Computed values

## α-cristobalite SiO2(101) surface with 4.9 single silanol groups per nm², O atom (in C5O5W; bonded to C; 4.8 Å above the adsorbate-free surface's top heavy atom) of the adsorbed product of the step W(CO)6 → W(CO)5* + CO, surface concentration Γ = 0.61 nm⁻²
r²SCAN ΔSCF on r²SCAN+rVV10 geometries results
remark: its lab check passed, but had no case like this; the product may have lower forms
O 1s binding energy (referenced to the vacuum level of the adsorbate-free surface, calibrated to one measured line): 537.92 eV
O 1s binding energy shift relative to the substrate peak: -0.05 eV
initial-state O 1s chemical shift referenced to the substrate signal: 0.70 eV
final-state relaxation term in BE(O 1s) − BE(substrate O 1s): -0.75 eV

## clean hexagonal La2O3(0001), surface O atom (bonded to 3 La, and to Si of the adsorbate; 0.7 Å above the adsorbate-free surface's top heavy atom; one of 2 alike) beside reacted Si2Cl6 (split into Cl4Si2 (on La and O) and 2 × Cl (on La)), surface concentration Γ = 0.83 nm⁻²
r²SCAN ΔSCF on r²SCAN+rVV10 geometries results
remark: its lab check passed, but had no case like this; other products may be lower; a little less sure, as it converged slowly
O 1s binding energy (referenced to the vacuum level of the adsorbate-free surface, calibrated to one measured line): 535.36 eV